Computed values

When the etch step (*Si)2(*SiH)Si(OH) + OH(g) → Si-O-Si, with the radical bridging the two atoms whose bond has parted (OH• breaking the Si-Si dimer bond) on silicon (100)-(2×1) with a single hydrogen on each dimer atom (1.18 nm² supercell) is calculated with r²SCAN+rVV10 (remark: its electronic state is in doubt), the zero-point correction to the reaction energy (from the separated reactants to the product) is 0.18 eV.
When the reaction SiH2Cl2(g) → SiHCl2* + H* (dissociative adsorption) at neighbouring atoms of two dimers in one row (bare Ge and bare Ge) on bare silicon (001) wafer surface, 2×1 reconstructed (2.36 nm² supercell) is calculated with r²SCAN+rVV10 (remark: a state with two lone dangling bonds may have a lower, spin-polarized form), the zero-point correction to the reaction energy (from the separated reactants to the product) is 0.01 eV.